Within PBEsol ΔSCF on r2SCAN+rVV10 geometries, a surface O atom (bonded to O and 3 Hf; 2.8 Å below the adsorbate-free surface's top heavy atom) beside reacted F2 (split into 2 × F (on Hf)) on fluorinated (001)-oriented m-HfO2 slab with 7.6 bridge-bonded F atoms per nm² (coverage 0.95 per nm²) (remark: its lab check passed, but had no case like this; one of several forms of this termination; the surface is metastable, as it has a lower form; other products may be lower; less sure, as electrons probably drifted into a level that the hole pulls down) is found to have a core-level O 1s binding energy (from the vacuum level of the adsorbate-free surface, calibrated to one measured line) of 539.48 eV and a core-level O 1s binding-energy shift (relative to the substrate's own line) of 2.97 eV.
Within r2SCAN ΔSCF on r2SCAN+rVV10 geometries, an O atom (bonded to H and C, and to Al of the surface; donating an H bond to O) of intact adsorbed MeOH on clean α-Al2O3(1-102) surface (coverage 0.82 per nm²) is found to have a core-level O 1s binding energy (from the vacuum level of the adsorbate-free surface, calibrated to one measured line) of 538.69 eV, a core-level O 1s binding-energy shift (relative to the substrate's own line) of 2.67 eV, an initial-state part of the O 1s shift (relative to the substrate's own line) of 1.87 eV and a final-state (screening) part of the O 1s shift (relative to the substrate's own line) of 0.80 eV.
A surface O atom (bonded to H and Si, and to Fe of the adsorbate; level with the adsorbate-free surface's top heavy atom) beside the adsorbed product of the step O-Fe(C5H5)* + O3 → O-Fe(C5H5O3)* (earlier: FeCp2 binds at O-H and loses Cp as CpH) on SiO2(101) (α-cristobalite, single SiOH: 4.9 nm⁻²) (coverage 0.61 per nm²) was studied in PBEsol ΔSCF on r2SCAN+rVV10 geometries (remark: its lab check passed, but had no case like this; the product may have lower forms; less sure, as electrons probably drifted into a level that the hole pulls down), where its core-level O 1s binding energy (from the vacuum level of the adsorbate-free surface, calibrated to one measured line) equals 539.26 eV and its core-level O 1s binding-energy shift (relative to the substrate's own line) equals 1.32 eV.